Computed values

According to r2SCAN meta-GGA, CdVO3Cl (space group Pnma, orthorhombic) has a static dielectric constant of 11.3.

At the r2SCAN meta-GGA level, barium tetragermanate-type BaSi4O9 (space group P321, trigonal) shows a static dielectric constant of 8.6.